First-principles data

FeCo (Imma) was studied in r²SCAN, where its ω_p equals 7.10 eV, its RMS Fermi velocity equals 6.96 ×10⁵ m/s, its ρ_0λ product equals 8.37 ×10⁻¹⁶ Ω m², its minimum plasma frequency equals 6.96 eV, its largest intraband plasma frequency equals 7.32 eV and its resistivity scaling figure of merit ρλ for the best axis equals 7.97 ×10⁻¹⁶ Ω m².
Sc3Mg13 (Amm2) was studied in r²SCAN (remark: metallic, and in good metals electrons carry most of the heat), where its B/G equals 2.21, its longitudinal sound velocity equals 5.85 km/s, its transverse sound velocity equals 3.11 km/s, its average sound speed v_avg equals 3.48 km/s, its Θ_D equals 365 K and its amorphous limit of the lattice thermal conductivity equals 0.83 W m⁻¹ K⁻¹.
Sc₃MoAl₈ (R3m, no. 160) was studied in r²SCAN, where its N(E_F) equals 0.44 per eV per atom.
VNi₂Ir (I4̄m2, no. 119) was studied in r²SCAN, where its unscreened free-electron (Drude) plasma energy equals 4.25 eV, its minimum unscreened ħω_p over polarizations equals 3.89 eV, its lowest plasmon frequency equals 12.08 eV, its solar absorptance of an opaque sample equals 34 %, its visible light transmittance of a 10 nm film equals 6 % and its spectral width of the hyperbolic regime equals 0.00 eV.
PdPt₇Cu₄ (P3̄m1, no. 164) was studied in r²SCAN, where its on-site magnetic moment m_Pd equals 0.33 Bohr magnetons.
Na₂SrCdAs₂ (Pmc2₁, no. 26) was studied in r2SCAN+rVV10 shifted to the HSE06 gap, where its RI (long-wavelength limit) equals 3.07, its high-frequency relative permittivity equals 9.45, its index of refraction n for 589 nm light equals 3.57, its optical birefringence (λ → ∞) equals 0.081, its Δn(589 nm) equals 0.225 and its lowest photon energy with direct absorption coefficient α_dir ≥ 1 μm⁻¹ equals 0.84 eV.
Within r2SCAN+rVV10, Tl₃Sm₂TmSe₆ (C2/m, no. 12) is found to have a nearest-neighbour bond length d(Tm–Se) of 2.83 Å, a nearest-neighbour bond length d(Sm–Se) of 2.91 Å and a nearest-neighbour bond length d(Tl–Se) of 3.27 Å.
ZrCrAl4 (Pmma) was studied in r²SCAN, where its Cr quadrupolar coupling constant C_Q (absolute value) equals 1.31 MHz and its highest pure quadrupole resonance frequency of chromium equals 0.697 MHz.
KNbV₂O₈ (Pnma, no. 62) was studied in r²SCAN, where its potassium 3p occupation number per atom equals 6.0, its band center ε_3p − E_VBM of occupied K states equals -11.00 eV, its niobium 4d occupation number per atom equals 2.4, its band center ε_4d − E_VBM of occupied Nb states equals -3.65 eV, its vanadium 3d occupation number per atom equals 2.9 and its band center ε_3d − E_VBM of occupied V states equals -2.85 eV.
Within r²SCAN, LaScPd₂Zn₂ (P3̄m1, no. 164) is found to have a bulk elastic modulus of 87 GPa.
Within r2SCAN+rVV10, Ba2LaInTe5 (Cmc21) is found to have a rate of change of the band gap with pressure of -23.4 meV/GPa, a computed volume deformation potential of the band gap a_V of 0.72 eV, a computed volume deformation potential of the minimum direct band gap of 0.72 eV and a bulk modulus B of 30.9 GPa.
Cs₂KEuF₆ (P1̄, no. 2) was studied in HSE06, where its computed E_g^dir equals 5.31 eV.